Computed values

Within a collision-limit estimate on PBE0-D3(BJ), the gas-phase reaction SiH3(OSiMe3) → SiH3 + OSiMe3 (remark: not checked against measurements) is found to have a log₁₀ of the upper-bound high-pressure-limit rate coefficient in s⁻¹ at 200 °C of -37.7, a log₁₀ of the upper-bound high-pressure-limit rate coefficient in s⁻¹ at 300 °C of -27.8 and a log₁₀ of the upper-bound high-pressure-limit rate coefficient in s⁻¹ at 400 °C of -20.9. the gas-phase reaction SbPhCl2 → SbCl2 + Ph was studied in a collision-limit estimate on CCSD(T)//PBE0-D3(BJ) (remark: not checked against measurements), where its log₁₀ of the upper-bound high-pressure-limit rate coefficient in s⁻¹ at 200 °C equals -12.7, its log₁₀ of the upper-bound high-pressure-limit rate coefficient in s⁻¹ at 300 °C equals -7.1 and its log₁₀ of the upper-bound high-pressure-limit rate coefficient in s⁻¹ at 400 °C equals -3.2. the gas-phase reaction AlMeF2 → AlF2 + Me was studied in a collision-limit estimate on PBE0-D3(BJ) (remark: not checked against measurements), where its log₁₀ of the upper-bound high-pressure-limit rate coefficient in s⁻¹ at 200 °C equals -19.8, its log₁₀ of the upper-bound high-pressure-limit rate coefficient in s⁻¹ at 300 °C equals -13.2 and its log₁₀ of the upper-bound high-pressure-limit rate coefficient in s⁻¹ at 400 °C equals -8.6. the gas-phase reaction Rh(hfac)(cod) → Rh(hfac) + cod (cod: 1,5-cyclooctadiene, hfac: hexafluoroacetylacetonato) was studied in a collision-limit estimate on PBE0-D3(BJ) (remark: not checked against measurements; the functionals disagree widely; a ground state's spin is unsure), where its log₁₀ of the upper-bound high-pressure-limit rate coefficient in s⁻¹ at 200 °C equals -19.3, its log₁₀ of the upper-bound high-pressure-limit rate coefficient in s⁻¹ at 300 °C equals -12.1 and its log₁₀ of the upper-bound high-pressure-limit rate coefficient in s⁻¹ at 400 °C equals -7.1. the gas-phase reaction ZnHBr → ZnH + Br was studied in a collision-limit estimate on r2SCAN-D4//PBE0-D3(BJ) (remark: not checked against measurements), where its log₁₀ of the upper-bound high-pressure-limit rate coefficient in s⁻¹ at 200 °C equals -27.6, its log₁₀ of the upper-bound high-pressure-limit rate coefficient in s⁻¹ at 300 °C equals -20.0 and its log₁₀ of the upper-bound high-pressure-limit rate coefficient in s⁻¹ at 400 °C equals -14.7. the gas-phase reaction MoCpH(CO)3 → MoCp(CO)3 + H was studied in a collision-limit estimate on ωB97M(2)//PBE0-D3(BJ) (remark: not checked against measurements), where its log₁₀ of the upper-bound high-pressure-limit rate coefficient in s⁻¹ at 200 °C equals -15.2, its log₁₀ of the upper-bound high-pressure-limit rate coefficient in s⁻¹ at 300 °C equals -9.7 and its log₁₀ of the upper-bound high-pressure-limit rate coefficient in s⁻¹ at 400 °C equals -5.9. the gas-phase reaction IrCp(CO)2 → IrCp(CO) + CO was studied in a collision-limit estimate on PBE0-D3(BJ) (remark: not checked against measurements; a ground state's spin is unsure), where its log₁₀ of the upper-bound high-pressure-limit rate coefficient in s⁻¹ at 200 °C equals -14.3, its log₁₀ of the upper-bound high-pressure-limit rate coefficient in s⁻¹ at 300 °C equals -8.6 and its log₁₀ of the upper-bound high-pressure-limit rate coefficient in s⁻¹ at 400 °C equals -4.5. the gas-phase reaction YI3 → YI2 + I was studied in a collision-limit estimate on ωB97M-V//PBE0-D3(BJ) (remark: not checked against measurements), where its log₁₀ of the upper-bound high-pressure-limit rate coefficient in s⁻¹ at 200 °C equals -23.3, its log₁₀ of the upper-bound high-pressure-limit rate coefficient in s⁻¹ at 300 °C equals -16.2 and its log₁₀ of the upper-bound high-pressure-limit rate coefficient in s⁻¹ at 400 °C equals -11.3. the gas-phase reaction Sn(guan)2 → Sn(guan) + guan (guan: N,N'-diisopropyl-2-dimethylamidoguanidinato) was studied in a collision-limit estimate on ωB97M-V//PBE0-D3(BJ) (remark: not checked against measurements), where its log₁₀ of the upper-bound high-pressure-limit rate coefficient in s⁻¹ at 200 °C equals -11.0, its log₁₀ of the upper-bound high-pressure-limit rate coefficient in s⁻¹ at 300 °C equals -5.2 and its log₁₀ of the upper-bound high-pressure-limit rate coefficient in s⁻¹ at 400 °C equals -1.2. Within a collision-limit estimate on PBE0-D3(BJ), the gas-phase reaction Ga(dmae)3 → Ga(dmae)2 + dmae (dmae: 2-dimethylaminoethoxo) (remark: not checked against measurements) is found to have a log₁₀ of the upper-bound high-pressure-limit rate coefficient in s⁻¹ at 200 °C of -19.9, a log₁₀ of the upper-bound high-pressure-limit rate coefficient in s⁻¹ at 300 °C of -12.7 and a log₁₀ of the upper-bound high-pressure-limit rate coefficient in s⁻¹ at 400 °C of -7.7. the gas-phase reaction SiHF3 → SiHF2 + F was studied in a collision-limit estimate on ωB97M(2)//PBE0-D3(BJ) (remark: not checked against measurements), where its log₁₀ of the upper-bound high-pressure-limit rate coefficient in s⁻¹ at 200 °C equals -56.7, its log₁₀ of the upper-bound high-pressure-limit rate coefficient in s⁻¹ at 300 °C equals -43.7 and its log₁₀ of the upper-bound high-pressure-limit rate coefficient in s⁻¹ at 400 °C equals -34.5. the gas-phase reaction GaCl2(dmae) → GaCl2 + dmae (dmae: 2-dimethylaminoethoxo) was studied in a collision-limit estimate on ωB97M-V//PBE0-D3(BJ) (remark: not checked against measurements; unsure, as CCSD(T) disagrees), where its log₁₀ of the upper-bound high-pressure-limit rate coefficient in s⁻¹ at 200 °C equals -30.4, its log₁₀ of the upper-bound high-pressure-limit rate coefficient in s⁻¹ at 300 °C equals -21.5 and its log₁₀ of the upper-bound high-pressure-limit rate coefficient in s⁻¹ at 400 °C equals -15.2. the gas-phase reaction NHCl2 → NHCl + Cl was studied in a collision-limit estimate on PBE0-D3(BJ) (remark: not checked against measurements), where its log₁₀ of the upper-bound high-pressure-limit rate coefficient in s⁻¹ at 200 °C equals -4.6, its log₁₀ of the upper-bound high-pressure-limit rate coefficient in s⁻¹ at 300 °C equals -0.9 and its log₁₀ of the upper-bound high-pressure-limit rate coefficient in s⁻¹ at 400 °C equals 1.7. Within a collision-limit estimate on ωB97M-V//PBE0-D3(BJ), the gas-phase reaction YCl3(NMe3) → YCl3 + NMe3 (remark: not checked against measurements) is found to have a log₁₀ of the upper-bound high-pressure-limit rate coefficient in s⁻¹ at 200 °C of 0.0, a log₁₀ of the upper-bound high-pressure-limit rate coefficient in s⁻¹ at 300 °C of 3.2 and a log₁₀ of the upper-bound high-pressure-limit rate coefficient in s⁻¹ at 400 °C of 5.5. Within a collision-limit estimate on ωB97M-V//PBE0-D3(BJ), the gas-phase reaction ZnCl(NCO) → ZnCl + NCO (remark: not checked against measurements) is found to have a log₁₀ of the upper-bound high-pressure-limit rate coefficient in s⁻¹ at 200 °C of -28.2, a log₁₀ of the upper-bound high-pressure-limit rate coefficient in s⁻¹ at 300 °C of -20.2 and a log₁₀ of the upper-bound high-pressure-limit rate coefficient in s⁻¹ at 400 °C of -14.5. Within a collision-limit estimate on PBE0-D3(BJ), the gas-phase reaction WOF4(NH3) → WOF4 + NH3 (remark: not checked against measurements) is found to have a log₁₀ of the upper-bound high-pressure-limit rate coefficient in s⁻¹ at 200 °C of 6.4, a log₁₀ of the upper-bound high-pressure-limit rate coefficient in s⁻¹ at 300 °C of 8.3 and a log₁₀ of the upper-bound high-pressure-limit rate coefficient in s⁻¹ at 400 °C of 9.6.